Simulation summary

GaAl4As5 (I-4), (100) surface, 9.0 Å film by r²SCAN (remark: doubtful: it includes the strain energy of another functional's geometry) -> γ_surf 1.44 J m-2
In5NAs4(11-20) (No. 160), 6.3 Å slab by PET-MAD-S 1.6 (machine-learned potential) -> γ_surf 0.54 J m-2
Ge3Si6C (Cm), (010) surface, 5.6 Å film by PET-OMat-S (machine-learned potential) -> γ_surf 1.18 J m-2
magnesium tantalum niobium oxide (MgTaNbO6) (No. 113), (0 0 1) surface plane, 9.2 Å slab by WC (remark: doubtful: it includes the strain energy of another functional's geometry) -> γ_surf 2.15 J m-2
scandium aluminum nitride (Sc5AlN6) (No. 12), (1 0 0) surface plane, 13.4 Å slab by PW91 (remark: doubtful: it includes the strain energy of another functional's geometry) -> γ_surf 1.05 J m-2
SnSiO4 (Cmmm), (010) surface, 15.9 Å film by DFT-LDA -> γ_surf 1.51 J m-2
aluminum indium oxide (AlInO3) (No. 161), (11-20) surface plane, 7.7 Å slab by DFT-LDA (remark: doubtful: it includes the strain energy of another functional's geometry) -> γ_surf 1.62 J m-2
Cu(1 1 1), 4.1 Å slab by PBEsol+D3(BJ) (remark: doubtful: it includes the strain energy of another functional's geometry) -> γ_surf 2.47 J m-2 [observed: Cu (Fm-3m): mean surface energy = 1.65 J/m² (solid-vapor)]
β-NiAl(1 1 0), 4.0 Å slab by EAM (force field) -> γ_surf 1.88 J m-2
titanium niobium germanide (TiNbGe4) (No. 22), (1 1 0) surface plane, 8.7 Å slab by GGA-PBE -> γ_surf 1.70 J m-2
orthorhombic InS(0 0 1) (No. 58), 5.9 Å slab by GGA-PBEsol -> γ_surf 0.66 J m-2
ScAlO3 (R3c), (11-20) surface, 7.7 Å film by GGA-PBE -> γ_surf 1.45 J m-2
ferroelectric orthorhombic HfO2(1 0 0), 7.9 Å slab by DFT-LDA (remark: doubtful: it includes the strain energy of another functional's geometry) -> γ_surf 1.90 J m-2
rubidium potassium chloride (RbKCl2) (No. 166), (11-20) surface plane, 4.5 Å slab by GGA-PBEsol -> γ_surf 0.22 J m-2
Ir-Al compound IrAl3 (No. 221), (1 1 1) surface plane, 11.1 Å slab by r²SCAN (remark: doubtful: it includes the strain energy of another functional's geometry) -> γ_surf 1.02 J m-2
CsCl-type TaW(1 1 0), 9.2 Å slab by WC (remark: doubtful: it includes the strain energy of another functional's geometry) -> γ_surf 3.11 J m-2
Rh3Co2Al5 (C2/m), (100) surface, 18.0 Å film by SevenNet-0 (machine-learned potential) -> γ_surf 2.25 J m-2
cattierite (CoS2), (0 0 1) surface plane, 8.1 Å slab by MACE-MPA-0 (machine-learned potential) -> γ_surf 0.44 J m-2
titanium molybdenum silicide (Ti2MoSi6) (No. 21), (0 0 1) surface plane, 6.5 Å slab by PET-MAD-S 1.6 (machine-learned potential) -> γ_surf 1.96 J m-2
zirconium titanium oxide (ZrTiO4) (No. 7), (0 1 0) surface plane, 14.9 Å slab by SevenNet-0 (machine-learned potential) -> γ_surf 0.93 J m-2
pyrite-type ZnSe2(1 1 0), 6.7 Å slab by WC (remark: doubtful: it includes the strain energy of another functional's geometry) -> γ_surf 0.60 J m-2
hcp Na(0001), 12.4 Å slab by r2SCAN+D3(BJ) -> γ_surf 0.28 J m-2 [observed: Na (Im-3m): mean surface energy = 0.28 J/m²]
Pt-Zn-Al compound PtZnAl4 (No. 97), (1 0 0) surface plane, 6.1 Å slab by DFT-LDA -> γ_surf 1.26 J m-2
β-SnF2 (P212121), (001) surface, 8.2 Å film by PET-OMat-S (machine-learned potential) -> γ_surf 0.05 J m-2
GeSiO4(0 0 1) (No. 4), 21.1 Å slab by MACE-MPA-0 (machine-learned potential) -> γ_surf 1.39 J m-2
Fe-Mn compound FeMn (No. 123), (1 0 1) surface plane, 7.9 Å slab by GGA-PBEsol (remark: doubtful) -> γ_surf 2.97 J m-2
Ta-Ga compound Ta2Ga3 (No. 83), (1 0 0) surface plane, 15.8 Å slab by GGA-PBEsol -> γ_surf 1.74 J m-2
titanium iridium oxide (TiIrO4) (No. 65), (0 1 0) surface plane, 12.9 Å slab by RPBE (remark: doubtful: it includes the strain energy of another functional's geometry) -> γ_surf 0.63 J m-2
PtCoO2 delafossite(11-20), 4.2 Å slab by MACE-MPA-0 (machine-learned potential) -> γ_surf 1.02 J m-2
niobium oxide (Nb2O5) (No. 59), (0 1 0) surface plane, 19.3 Å slab by GGA-PBEsol -> γ_surf 0.71 J m-2
LiAgH3 (R3c), (11-20) surface, 5.0 Å film by GGA-PBE -> γ_surf 0.19 J m-2
alpha-cristobalite SiO2(0 0 1), 5.3 Å slab by GGA-PBEsol -> γ_surf 2.04 J m-2 [observed: SiO2 (amorphous): mean surface energy = 0.259 J/m² (296 K, surface enthalpy, dried precipitated silica gel, heat of solution calorimetry)]